Calculated properties

the rutile modification of TiO$_2$ ((101) film strained 25% of the way to the lattice of SnO2, space group P1, the ideal rutile cell's axes, single domain at 0 K and fixed strain) was studied in r2SCAN+rVV10 with PBEsol's Born charges and ε∞ (remark: this method missed its lab check; its symmetry isn't settled; r2SCAN+rVV10 missed a lab check of how strain shifts anatase's soft mode; undoped rutile TiO2 comes out much too soft), where its P$_{ind}$ normal to the film (E = 1 MV/cm, softer sense) equals 27.78 μC/cm² and its energy-storage density W at 1 MV/cm normal to the film in the softer sense equals 11.80 J/cm³. Within DFT (LDA), SrTiO$_3$ (perovskite, 4 f.u. cell, 1 La in place of Sr, 1 Al in place of Ti) (lowest arrangement found, (110) film at +2% biaxial strain, space group P1, pseudocubic axes a ≤ b, single domain at 0 K and fixed strain) (remark: the same calculation in r2SCAN+rVV10 missed its lab check; functionals disagree on how polar it is; for one orientation of the dopants; the cell is polar, so this may be a frozen ferroelectric's response; r2SCAN+rVV10 missed a lab check of how strain shifts anatase's soft mode; omits the quantum motion that keeps real SrTiO3 non-polar) is found to have a P$_{ind}$ normal to the film (E = 1 MV/cm, softer sense) of 12.29 μC/cm² and an energy-storage density W at 1 MV/cm normal to the film in the softer sense of 4.47 J/cm³. Within DFT-PBEsol, rutile TiO2 with 2 Al for Ti and 1 O vacancy in 16 formula units (lowest arrangement found, (100) film at -2% biaxial strain, space group Cm, the ideal rutile cell's axes, single domain at 0 K and fixed strain) (remark: the same calculation in r2SCAN+rVV10 missed its lab check; the rutile cell can't hold a distortion that may lower it; the cell is polar, so this may be a frozen ferroelectric's response; r2SCAN+rVV10 missed a lab check of how strain shifts anatase's soft mode; undoped rutile TiO2 comes out much too soft) is found to have a P$_{ind}$ normal to the film (E = 1 MV/cm, softer sense) of 8.68 μC/cm² and an energy-storage density W at 1 MV/cm normal to the film in the softer sense of 4.00 J/cm³. rutile TiO2 with 2 Al for Ti and 1 O vacancy in 8 formula units (lowest arrangement found, (001) film at +2% biaxial strain, space group Cm, the ideal rutile cell's axes a ≤ b, single domain at 0 K and fixed strain) was studied in r2SCAN+rVV10 with PBEsol's Born charges and ε∞ (remark: this method missed its lab check; r2SCAN+rVV10 missed a lab check of how strain shifts anatase's soft mode; undoped rutile TiO2 comes out much too soft), where its P$_{ind}$ normal to the film (E = 1 MV/cm, softer sense) equals 6.60 μC/cm² and its energy-storage density W at 1 MV/cm normal to the film in the softer sense equals 3.28 J/cm³. perovskite SrTiO3 with 3 Ba for Sr in 4 formula units (lowest arrangement found, (001) film clamped to the lattice of SrMoO3, space group Pm, pseudocubic axes a ≤ b, single domain at 0 K and fixed strain) was studied in DFT-PBEsol (remark: the same calculation in r2SCAN+rVV10 missed its lab check; for one orientation of the dopants; the cell is polar, so this may be a frozen ferroelectric's response; r2SCAN+rVV10 missed a lab check of how strain shifts anatase's soft mode; omits the quantum motion that keeps real SrTiO3 non-polar), where its P$_{ind}$ normal to the film (E = 1 MV/cm, softer sense) equals 6.14 μC/cm² and its energy-storage density W at 1 MV/cm normal to the film in the softer sense equals 3.36 J/cm³. Within DFT-PBEsol, TiO$_2$:Y (rutile, 2 Y_Ti + 1 V_O in 8 f.u.) (lowest arrangement found, (110) film clamped to the lattice of IrO2, space group Cm, the ideal rutile cell's axes a ≤ b, single domain at 0 K and fixed strain) (remark: the same calculation in r2SCAN+rVV10 missed its lab check; the rutile cell is partly reconstructed; functionals disagree on how polar it is; for one orientation of the dopants; the cell is polar, so this may be a frozen ferroelectric's response; r2SCAN+rVV10 missed a lab check of how strain shifts anatase's soft mode; undoped rutile TiO2 comes out much too soft) is found to have a P$_{ind}$ normal to the film (E = 1 MV/cm, softer sense) of 1.34 μC/cm² and an energy-storage density W at 1 MV/cm normal to the film in the softer sense of 0.67 J/cm³. TiO$_2$:Ga (rutile, 2 Ga_Ti + 1 V_O in 8 f.u.) (lowest arrangement found, (101) film clamped to the lattice of SnO2, space group P1, the ideal rutile cell's axes, single domain at 0 K and fixed strain) was studied in r2SCAN+rVV10 with PBEsol's Born charges and ε∞ (remark: this method missed its lab check; for one orientation of the dopants; the cell is polar, so this may be a frozen ferroelectric's response; r2SCAN+rVV10 missed a lab check of how strain shifts anatase's soft mode; undoped rutile TiO2 comes out much too soft), where its P$_{ind}$ normal to the film (E = 1 MV/cm, softer sense) equals 6.83 μC/cm² and its energy-storage density W at 1 MV/cm normal to the film in the softer sense equals 3.70 J/cm³. perovskite BaTiO3 ((001) film at -1% biaxial strain, space group Cm, pseudocubic axes a ≤ b, single domain at 0 K and fixed strain) was studied in r2SCAN+rVV10 with PBEsol's Born charges and ε∞ (remark: this method missed its lab check; functionals give different space groups; the cell is polar, so this may be a frozen ferroelectric's response; r2SCAN+rVV10 missed a lab check of how strain shifts anatase's soft mode), where its P$_{ind}$ normal to the film (E = 1 MV/cm, softer sense) equals 2.59 μC/cm² and its energy-storage density W at 1 MV/cm normal to the film in the softer sense equals 1.31 J/cm³. rs-MgO (16-f.u. supercell, 1 Mg replaced with Be) ((001) film clamped to the lattice of NbN, space group Cm, pseudocubic axes a ≤ b, single domain at 0 K and fixed strain) was studied in DFT (LDA) (remark: not checked against measurements; r2SCAN+rVV10 missed a lab check of how strain shifts anatase's soft mode; r2SCAN+rVV10 misses the rise in permittivity seen in real (Be,Mg)O films), where its P$_{ind}$ normal to the film (E = 1 MV/cm, softer sense) equals 0.61 μC/cm² and its energy-storage density W at 1 MV/cm normal to the film in the softer sense equals 0.31 J/cm³. Within DFT (LDA), TiO$_2$:Y (rutile, 2 Y_Ti + 1 V_O in 8 f.u.) (lowest arrangement found, (101) film clamped to the lattice of MoO2, space group P1, the ideal rutile cell's axes, single domain at 0 K and fixed strain) (remark: the same calculation in r2SCAN+rVV10 missed its lab check; r2SCAN+rVV10 missed a lab check of how strain shifts anatase's soft mode; undoped rutile TiO2 comes out much too soft) is found to have a P$_{ind}$ normal to the film (E = 1 MV/cm, softer sense) of 3.10 μC/cm² and an energy-storage density W at 1 MV/cm normal to the film in the softer sense of 1.55 J/cm³. Within DFT (LDA), perovskite SrTiO3 ((001) film clamped to the lattice of CaRuO3, space group I4cm, pseudocubic axes a ≤ b, single domain at 0 K and fixed strain) (remark: the same calculation in r2SCAN+rVV10 missed its lab check; seems to include a switch that may be irreversible; the cell is polar, so this may be a frozen ferroelectric's response; r2SCAN+rVV10 missed a lab check of how strain shifts anatase's soft mode; omits the quantum motion that keeps real SrTiO3 non-polar) is found to have a P$_{ind}$ normal to the film (E = 1 MV/cm, softer sense) of 43.05 μC/cm² and an energy-storage density W at 1 MV/cm normal to the film in the softer sense of 2.58 J/cm³. TiO$_2$:Al (rutile, 2 Al_Ti + 1 V_O in 8 f.u.) (lowest arrangement found, (101) film clamped to the lattice of MoO2, space group P1, the ideal rutile cell's axes, single domain at 0 K and fixed strain) was studied in DFT-PBEsol (remark: the same calculation in r2SCAN+rVV10 missed its lab check; the cell is polar, so this may be a frozen ferroelectric's response; r2SCAN+rVV10 missed a lab check of how strain shifts anatase's soft mode; undoped rutile TiO2 comes out much too soft), where its P$_{ind}$ normal to the film (E = 1 MV/cm, softer sense) equals 6.71 μC/cm² and its energy-storage density W at 1 MV/cm normal to the film in the softer sense equals 3.29 J/cm³. perovskite SrTiO3 with 1 Zr for Ti in 4 formula units ((110) film at +2% biaxial strain, space group P1, pseudocubic axes a ≤ b, single domain at 0 K and fixed strain) was studied in r2SCAN+rVV10 with PBEsol's Born charges and ε∞ (remark: this method missed its lab check; for one orientation of the dopants; the field probably drives it into or near another form; the cell is polar, so this may be a frozen ferroelectric's response; r2SCAN+rVV10 missed a lab check of how strain shifts anatase's soft mode; omits the quantum motion that keeps real SrTiO3 non-polar), where its P$_{ind}$ normal to the film (E = 1 MV/cm, softer sense) equals 18.50 μC/cm² and its energy-storage density W at 1 MV/cm normal to the film in the softer sense equals 9.03 J/cm³. Within DFT-PBEsol, a perovskite cell of 8 SrTiO$_3$ units with 4 of its strontium atoms replaced by calcium (one quasi-random cell, (111) film at 0% biaxial strain, space group P1, pseudocubic axes a ≤ b ≤ c, single domain at 0 K and fixed strain) (remark: the same calculation in r2SCAN+rVV10 missed its lab check; the perovskite cell's tilts and polarity may come from its cation order; seems to include a switch that may be irreversible; the cell is polar, so this may be a frozen ferroelectric's response; r2SCAN+rVV10 missed a lab check of how strain shifts anatase's soft mode; omits the quantum motion that keeps real SrTiO3 non-polar) is found to have a P$_{ind}$ normal to the film (E = 1 MV/cm, softer sense) of 19.96 μC/cm² and an energy-storage density W at 1 MV/cm normal to the film in the softer sense of 6.34 J/cm³. Within DFT (LDA), perovskite SrTiO3 with 1 Hf for Ti in 4 formula units ((001) film clamped to the lattice of SrRuO3, space group P1, pseudocubic axes a ≤ b, single domain at 0 K and fixed strain) (remark: the same calculation in r2SCAN+rVV10 missed its lab check; functionals give different space groups; for one orientation of the dopants; the cell is polar, so this may be a frozen ferroelectric's response; r2SCAN+rVV10 missed a lab check of how strain shifts anatase's soft mode; omits the quantum motion that keeps real SrTiO3 non-polar) is found to have a P$_{ind}$ normal to the film (E = 1 MV/cm, softer sense) of 5.32 μC/cm² and an energy-storage density W at 1 MV/cm normal to the film in the softer sense of 2.96 J/cm³. Within DFT (LDA), perovskite-structured SrTiO$_3$ ((111) film at +2% biaxial strain, space group P1, pseudocubic axes a ≤ b ≤ c, single domain at 0 K and fixed strain) (remark: the same calculation in r2SCAN+rVV10 missed its lab check; functionals give different space groups; seems to include a switch that may be irreversible; the cell is polar, so this may be a frozen ferroelectric's response; r2SCAN+rVV10 missed a lab check of how strain shifts anatase's soft mode; omits the quantum motion that keeps real SrTiO3 non-polar) is found to have a P$_{ind}$ normal to the film (E = 1 MV/cm, softer sense) of 34.09 μC/cm² and an energy-storage density W at 1 MV/cm normal to the film in the softer sense of 7.00 J/cm³. Within r2SCAN+rVV10 with PBEsol's Born charges and ε∞, the rutile modification of TiO$_2$ ((101) film strained 50% of the way to the lattice of WO2, space group P1, the ideal rutile cell's axes, single domain at 0 K and fixed strain) (remark: this method missed its lab check; the field probably drives it into or near another form; its symmetry isn't settled; r2SCAN+rVV10 missed a lab check of how strain shifts anatase's soft mode; undoped rutile TiO2 comes out much too soft) is found to have a P$_{ind}$ normal to the film (E = 1 MV/cm, softer sense) of 31.50 μC/cm² and an energy-storage density W at 1 MV/cm normal to the film in the softer sense of 20.06 J/cm³. TiO$_2$:Al,Ta (rutile, 1 Al_Ti + 1 Ta_Ti in 8 f.u.) (lowest arrangement found, (110) film clamped to the lattice of SnO2, space group P1, the ideal rutile cell's axes a ≤ b, single domain at 0 K and fixed strain) was studied in DFT-PBEsol (remark: the same calculation in r2SCAN+rVV10 missed its lab check; functionals give different space groups; for one orientation of the dopants; the cell is polar, so this may be a frozen ferroelectric's response; r2SCAN+rVV10 missed a lab check of how strain shifts anatase's soft mode; undoped rutile TiO2 comes out much too soft), where its P$_{ind}$ normal to the film (E = 1 MV/cm, softer sense) equals 6.35 μC/cm² and its energy-storage density W at 1 MV/cm normal to the film in the softer sense equals 2.88 J/cm³. Within DFT-PBEsol, perovskite-structured CaTiO$_3$ ((001) film at +1% biaxial strain, space group P1, pseudocubic axes a ≤ b, single domain at 0 K and fixed strain) (remark: the same calculation in r2SCAN+rVV10 missed its lab check; functionals disagree on how polar it is; the cell is polar, so this may be a frozen ferroelectric's response; r2SCAN+rVV10 missed a lab check of how strain shifts anatase's soft mode; r2SCAN+rVV10 overestimates undoped CaTiO3's permittivity) is found to have a P$_{ind}$ normal to the film (E = 1 MV/cm, softer sense) of 12.96 μC/cm² and an energy-storage density W at 1 MV/cm normal to the film in the softer sense of 5.91 J/cm³. rutile TiO2 with 1 Al for Ti and 1 interstitial H in 8 formula units (lowest arrangement found, (110) film at +2% biaxial strain, space group P1, the ideal rutile cell's axes a ≤ b, single domain at 0 K and fixed strain) was studied in DFT-PBEsol (remark: the same calculation in r2SCAN+rVV10 missed its lab check; the cell is polar, so this may be a frozen ferroelectric's response; r2SCAN+rVV10 missed a lab check of how strain shifts anatase's soft mode; undoped rutile TiO2 comes out much too soft), where its P$_{ind}$ normal to the film (E = 1 MV/cm, softer sense) equals 9.19 μC/cm² and its energy-storage density W at 1 MV/cm normal to the film in the softer sense equals 4.38 J/cm³. Within r2SCAN+rVV10 with PBEsol's Born charges and ε∞, TiO$_2$ in the rutile structure with Al on 1 of the Ti sites and H on 1 of the interstitial sites in 8 formula units (lowest arrangement found, (110) film clamped to the lattice of RuO2, space group P1, the ideal rutile cell's axes a ≤ b, single domain at 0 K and fixed strain) (remark: this method missed its lab check; the cell is polar, so this may be a frozen ferroelectric's response; r2SCAN+rVV10 missed a lab check of how strain shifts anatase's soft mode; undoped rutile TiO2 comes out much too soft) is found to have a P$_{ind}$ normal to the film (E = 1 MV/cm, softer sense) of 15.56 μC/cm² and an energy-storage density W at 1 MV/cm normal to the film in the softer sense of 5.70 J/cm³. Within r2SCAN+rVV10 with PBEsol's Born charges and ε∞, rock-salt MgO with 4 Be for Mg in 16 formula units (one quasi-random cell, (111) film at -2% biaxial strain, space group P1, pseudocubic axes a ≤ b ≤ c, single domain at 0 K and fixed strain) (remark: not checked against measurements; for one orientation of the dopants; r2SCAN+rVV10 missed a lab check of how strain shifts anatase's soft mode; r2SCAN+rVV10 misses the rise in permittivity seen in real (Be,Mg)O films) is found to have a P$_{ind}$ normal to the film (E = 1 MV/cm, softer sense) of 0.79 μC/cm² and an energy-storage density W at 1 MV/cm normal to the film in the softer sense of 0.40 J/cm³. Within DFT-PBEsol, perovskite-structured PbTiO$_3$ ((001) film at -3% biaxial strain, space group P4mm, pseudocubic axes a ≤ b, single domain at 0 K and fixed strain) (remark: the same calculation in r2SCAN+rVV10 missed its lab check; functionals give different forms of the perovskite cell; the cell is polar, so this may be a frozen ferroelectric's response; r2SCAN+rVV10 missed a lab check of how strain shifts anatase's soft mode) is found to have a P$_{ind}$ normal to the film (E = 1 MV/cm, softer sense) of 2.01 μC/cm² and an energy-storage density W at 1 MV/cm normal to the film in the softer sense of 0.99 J/cm³. a perovskite cell of 4 SrTiO$_3$ units with 3 of its strontium atoms replaced by barium (lowest arrangement found, (111) film at 0% biaxial strain, space group Pm, pseudocubic axes a ≤ b ≤ c, single domain at 0 K and fixed strain) was studied in DFT-PBEsol (remark: the same calculation in r2SCAN+rVV10 missed its lab check; for one orientation of the dopants; seems to include a switch that may be irreversible; the cell is polar, so this may be a frozen ferroelectric's response; r2SCAN+rVV10 missed a lab check of how strain shifts anatase's soft mode; omits the quantum motion that keeps real SrTiO3 non-polar), where its P$_{ind}$ normal to the film (E = 1 MV/cm, softer sense) equals 24.96 μC/cm² and its energy-storage density W at 1 MV/cm normal to the film in the softer sense equals 4.13 J/cm³.